First-principles data

Task: estimate the ωB97X-D3(BJ) result for gaseous GaMe3(NCMe)⁻ (doublet, anion of: (acetonitrile)trimethylgallium).
Answer: zero-point energy 4.103 eV

Q: What does rev-vdW-DF2 give for dissociation of adsorbed C₂H₂ into 2 adsorbed CH on the Si-terminated NiSi₂(111) surface (remark: not checked against measurements)?
A: The reaction energy (each species adsorbed separately) is 1.15 eV.

Task: estimate the PBE0-D3(BJ)//ωB97X-D3(BJ) result for the gas-phase electron–CHFCl₂ collision process yielding the CFCl₂⁺ fragment ion, a neutral H atom and 2 free electrons.
Answer: thermochemical threshold energy at 0 K 12.16 eV

Q: What does optB88-vdW//r²SCAN+rVV10 give for the reaction MoF5* + H2 → MoHF4* + HF on amorphous Si3N4 with 4.3 NH2 and 4.3 NH per nm², carrying the product of N-H* + MoF6 → N-MoF5* + HF (1.16 nm² cell) (remark: not checked against measurements; its edge-sharing tetrahedra may be unusually reactive; one patch of a glass that a learned potential made; the precursor's own reaction is doubtful; the saddle may be that of another motion; the slab has a lower form)?
A: The activation barrier (from the adsorbed state) is 1.01 eV and the transition-state energy (relative to the separated reactants) is 0.90 eV.

Q: What does HSE06 hybrid DFT give for a pair made of a vacant B site and O substituting for N in zinc-blende boron nitride (in its lowest form at each charge) (remark: not checked against measurements)?
A: The transition level above valence band (0/-1) is 2.25 eV, the pressure coefficient of the transition level's height above the valence band (0/-1) is 3 meV/GPa and the pressure coefficient of the transition level's depth below the conduction band (0/-1) is 0 meV/GPa.

Task: estimate the r²SCAN + Landauer transport result for the hcp Ru(0001) / B20 RhSi(001) junction (listed from the bottom up, matched at 14:4 surface cells, strained by up to 0.5%, each crystal's close-packed rows turned from the last one's by 9°) (remark: this method missed its lab check on sharp joins of pure metals; an idealized interface; may not be converged; sensitive to the cell, as the crystal has few channels).
Answer: specific resistance 23.5 fΩ m², mean electron reflection probability (incident from the lower Ru) 98.0 %, mean electron reflection probability (incident from the upper RhSi) 64.1 % and Landauer conductance per area 0.03450 ×10¹⁵ S/m²

Q: What does RPBE on rescaled r²SCAN geometries give for one additional C atom incorporated in an amorphous TiSi matrix (in one cell, at the most stable site, with nearby atoms Si 1.88, Ti 2.04, Ti 2.12, Ti 2.14, Ti 2.20, Ti 2.35 Å away, without zero-point energy) (remark: not checked against measurements; a learned potential made the glass)?
A: The solution energy at the most stable site (per atom, from diamond) is -0.52 eV.

Q: What does HSE06 hybrid DFT give for a pair made of Mg substituting for Al and F substituting for O in alpha-aluminum oxide (in its lowest form at each charge) (remark: the pair may not be bound; not checked against measurements)?
A: The change in formation energy at a hydrostatic volume change of -1.5% (charge -2, Fermi level at the valence band top) is 270 meV, the change in formation energy at a hydrostatic volume change of +1.5% (charge -2, Fermi level at the valence band top) is -275 meV, the change in formation energy at -2% biaxial strain in the (001) plane (charge -2, Fermi level at the valence band top) is 452 meV, the change in formation energy at -1% strain under uniaxial stress along [100] in the most favourable orientation (charge -2, Fermi level at the valence band top) is 63 meV and the change in formation energy at +1% strain under uniaxial stress along [100] in the most favourable orientation (charge -2, Fermi level at the valence band top) is -198 meV.

Q: What does r2SCAN meta-GGA give for a Zn atom (neighbours O at 1.96, 1.97, 1.99 and 2.07 Å; H at 1.73 Å; nearest metal Zn at 2.93 Å; 1.73 Å from the defect) at interstitial H (charge 0; as H on metal; nearest metals Zn at 1.7 Å, Zn at 1.8 Å, Zn at 2.4 Å, Zn at 2.7 Å and Zn at 3.4 Å) in amorphous oxide of Ga and Zn in the atomic ratio 1:5 (remark: a learned potential made the glass; the structure isn't a minimum in HSE06; this form is never the stable one in HSE06)?
A: The net s spin on the atom (in its PAW sphere) is -0.013 electrons, the net p spin on the atom (in its PAW sphere) is -0.002 electrons and the net d spin on the atom (in its PAW sphere) is 0.094 electrons.

Q: What does transition-state theory on r²SCAN+rVV10 give for the reaction [C4H10O3P]H* + HfI4 → [C4H10O3P]HfI3* + HI at a full inhibitor layer of butylphosphonic acid (bound by BuPO3H2 + OH* → PC4H10O3* + H2O; 3.3 per nm²) on a-HfO₂ (6.7 OH/nm²) (1.19 nm² cell, gas at 10 Pa) (remark: not checked against measurements; from a constrained structure, not a true saddle; one patch of a glass that a learned potential made; the top may be a constrained point on the way into the layer; with estimated vibrations)?
A: The log10 of the net rate per site in s⁻¹, ignoring competing reactions (150 °C) is 1.0, the log10 of the net rate per site in s⁻¹, ignoring competing reactions (250 °C) is 0.4 and the log10 of the net rate per site in s⁻¹, ignoring competing reactions (350 °C) is 0.1.

Q: What does DFT (PBEsol) give for lanthanum- and gadolinium-doped Pca2_1 HfO₂ with the two dopants on 6.25% and 6.25% of the cation sites respectively and 3.12% of the O sites vacant for charge compensation (stress-free, one quasi-random Hf28La2Gd2O62 cell, uniform polarization reversal with oxygen crossing the cation planes, through Pbcm) (remark: not checked against measurements)?
A: The switching barrier is 161.8 meV per formula unit, the energy of the reversed state relative to the start, with the dopants left in place is -1.3 meV per formula unit and the spontaneous polarization (half the charge switched along c) is 71.4 μC/cm².

Q: What does r2SCAN meta-GGA give for an ordered alloy with Si on 1 of 8 N sites in AlN (P63mc) (wurtzite structure, neutral Al8N7Si cell of symmetry P3m1)?
A: The mean lattice constant a (of the host's cell) is 3.204 Å, the mean lattice constant c (of the host's cell) is 5.201 Å and the volume change per Si atom (from the pure host) is 18.8 Å³.

Task: estimate the DD-RSH-CAM result for an interstitial H atom in ceria (cerium dioxide) (Fm-3m, no. 225).
Answer: distance from the H atom to its nearest neighbour, O (charge +1) 0.96 Å, distance from the H atom to its nearest neighbour, O (charge 0) 0.96 Å and distance from the H atom to its nearest neighbour, O (charge -1) 2.43 Å

Q: What does harmonic transition-state theory on rev-vdW-DF2 give for the dissociation of adsorbed CH₃OH into adsorbed CH₃O and H on Mo(110) with 2.3 preadsorbed Cp ligands per nm² (1.75 nm² cell) (remark: this method missed its lab check on clean surfaces' barriers; the barrier may be too high, as the path starts above the reactants' lowest state)?
A: The log10 of the forward rate constant in s⁻¹ (200 °C) is 10.4, the log10 of the forward rate constant in s⁻¹ (300 °C) is 10.9, the log10 of the forward rate constant in s⁻¹ (400 °C) is 11.3 and the log10 of the backward rate constant in s⁻¹ (300 °C, per site at unit coverages) is -3.2.

Task: estimate the DFT (PBEsol) result for polar orthorhombic (Pca21) HfO₂ with Gd on 12.5% of the cation sites and compensating vacancies on 3.12% of the O sites ((001) film at -2% biaxial strain, one quasi-random Hf28Gd4O62 cell, single domain, axis 1 the long one and 3 along the polarization as counted from fluorite) (remark: not checked against measurements).
Answer: elastic constant C44 75 GPa, elastic constant C55 72 GPa and elastic constant C66 109 GPa

Q: What does r²SCAN on HSE06 geometries give for a pair made of a vacant Ga site and O substituting for As in cubic gallium arsenide (charge 0, spin 1, about Cs symmetry, nucleus: As with 3 Ga at 2.44 to 2.47 Å, 3.61 Å from the atom with the most spin)?
A: The quadrupole coupling eQVzz/h of ⁷⁵As is 61.2 MHz and the net spin on the atom (in its Voronoi cell) is 0.331 electrons.

Q: What does r²SCAN+rVV10//rev-vdW-DF2 give for the surface reaction CH₃CH₂C(O)CHCHCHCH_ads → CH₃CH₂C(O)CCHCHCH_ads + H_ads on single-crystal Co(0001) (remark: not checked against measurements)?
A: The reaction energy (each species adsorbed separately) is -0.18 eV.

Task: estimate the r²SCAN+rVV10 result for a full inhibitor layer of diethyl disulfide (bound by Et2S2 → 2 C2H5S*) on Ru(0001) (clean surface) (1.57 nm² cell, 2.5 molecules per nm²).
Answer: mean length of the S-Ru bonds to the surface 2.32 Å, mean Bader charge of a molecule's largest adsorbed fragment -0.36 e and change in the cell's dipole moment from the uninhibited surface (positive if its positive end points outward) 2.01 e Å

Task: estimate the scalar-relativistic r²SCAN result for a pair of neutral Mg and Se atoms in vacuum (lowest electronic state found, head-on collision, by centre-of-mass energy) (remark: not checked against measurements).
Answer: distance of closest approach (at 1000 eV) 0.4677 Å and distance of closest approach (at 3000 eV) 0.3087 Å

Q: What does r²SCAN+rVV10//rev-vdW-DF2 give for the decomposition of adsorbed cyclo[CH(SiH₃)CHCHCHCH] into the adsorbates cyclo[CH(SiH₂)CHCHCHCH] and H on ScSi(010) terminated by Sc and Si (unit cell with c < a < b) (remark: not checked against measurements; the program warned about an electronic state)?
A: The reaction energy (each species adsorbed separately) is -0.12 eV.

Q: What does ωB97X-D3(BJ) give for gaseous AlBr3⁺ (doublet, cation of: aluminium tribromide)?
A: The Hirshfeld charge on the Al atom is 0.60 e, the least positive Hirshfeld charge on one Br atom is 0.02 e, the most positive Hirshfeld charge on one Br atom is 0.19 e, the Hirshfeld spin population on the Al atom is 0.01, the lowest Hirshfeld spin population on one Br atom is 0.00 and the highest Hirshfeld spin population on one Br atom is 0.50.

Q: What does PBE0-D3(BJ)/SMD//B3LYP-D4 give for Si-O scission by HF with H₃PO₄ (aqueous, SiO₂ modeled as the cluster Si(OH)₃-OSiH₃) (3 further explicit waters, etchant at 1 mol/L, its parts already together, associative path) (remark: this method missed its lab check; in ωB97M-V/SMD it lies below a neighboring minimum, so is no barrier from that side)?
A: The Gibbs energy of the second transition state relative to the separated reactants (H transfer, 25 °C) is 35.3 kJ/mol and the Gibbs energy of the third transition state relative to the separated reactants (Si-O breaks, 25 °C) is 39.7 kJ/mol.

Task: estimate the r²SCAN+rVV10 result for perovskite SrTiO₃:Zr (3 Zr_Ti per 8 f.u.) (one quasi-random cell, stress-free, space group P1, pseudocubic axes a ≤ b ≤ c) (remark: this method missed its lab check; the cell is polar, so this may be a frozen ferroelectric's response; omits the quantum motion that keeps real SrTiO3 non-polar).
Answer: soft-mode frequency along a 91 cm-1, soft-mode frequency along b 188 cm-1, soft-mode frequency along c 196 cm-1, soft-mode share of the ionic permittivity along a 0.11, soft-mode share of the ionic permittivity along b 0.14 and soft-mode share of the ionic permittivity along c 0.16

Q: What does ωB97M-V/C-PCM//B3LYP-D4 give for the aqueous cleavage of the Si-O bond of Si(OH)3-OAl(OH)2(H2O) (a cluster model of a silicate of Al) by F⁻ (3 further explicit waters, etchant at 1 mol/L, associative path) (remark: this method missed its lab check; includes the metal's uptake of water; the metal may hold too few waters; forms with a further bridge, which can be much lower, were left out)?
A: The Gibbs energy of the reactant complex relative to the separated reactants (25 °C) is -26.6 kJ/mol, the Gibbs energy of the first transition state relative to the separated reactants (Si-F forms, 25 °C) is 40.7 kJ/mol, the Gibbs energy of the intermediate relative to the separated reactants (adduct, 25 °C) is -11.5 kJ/mol, the Gibbs energy of the second transition state relative to the separated reactants (Si-O breaks, 25 °C) is -6.0 kJ/mol and the Gibbs energy of the product complex relative to the separated reactants (25 °C) is -26.7 kJ/mol.